First-principles data

With r²SCAN, we obtain for MoCoP(100) [Pnma, orthorhombic] (Mo-terminated, with Co beneath) a surface energy of 2.68 J/m2.

Calculations on the (001) facet of Sr-åkermanite (Sr2MgSi2O7) (terminated by 2 Sr, with 2 O beneath) with r²SCAN yield a surface energy of 1.17 J/m2.

With r²SCAN, we obtain for the (131) surface of ErNiSi3 [Cmmm] (ending in NiSi3 over 2 Er) a surface energy of 1.44 J/m2.

Calculations on Ir4PtAl5(105) [P4/mmm, tetragonal] (Ir4PtAl5-terminated, with Ir4PtAl5 beneath) with r²SCAN yield a surface energy of 1.74 J/m2.

With r2SCAN+rVV10, we obtain for YScTe3(10-2) [P2_1/m, monoclinic] (Te-terminated, with Te and Sc beneath) a surface energy of 0.52 J/m2.

With r²SCAN, we obtain for Ti4GeC3 MAX phase(10-10) (terminated by Ge (out of Ti2GeC2), with 2 Ti (out of Ti4C2), 2 C (out of Ti2GeC2), Ti2Ge (out of Ti2GeC2), Ti2C2 (out of Ti4C2), Ti2C2 (out of Ti2GeC2) and Ti2GeC2 beneath) a surface energy of 2.04 J/m2.

With r²SCAN, we obtain for ZnSe2O5(110) [C2/c, monoclinic] (Se-terminated, with O beneath) a surface energy of 0.28 J/m2.

Calculations on TaS3(20-1) [C2/m, monoclinic] (S-terminated, with S and Ta beneath) with r2SCAN+rVV10 yield a surface energy of 0.43 J/m2.

Calculations on CoNb4S8(10-10) [P6_3/mmc, hexagonal] (terminated by 2 Nb, with 4 S beneath) with r²SCAN yield a surface energy of 1.27 J/m2.

With r²SCAN, we obtain for Mo3Si4(110) [I4/mmm, tetragonal] (Mo3Si4-terminated, with Mo3Si4 beneath) a surface energy of 2.18 J/m2.

Calculations on Zr3Ti3SiAs2(10-10) [P-62m, hexagonal] (Zr-terminated, with As beneath) with r²SCAN yield a surface energy of 1.96 J/m2.

With r²SCAN, we obtain for Fe4AlSi3(001) [P4/mmm, tetragonal] (terminated by a half-occupied layer of AlSi, with 2 Fe beneath) a surface energy of 3.13 J/m2.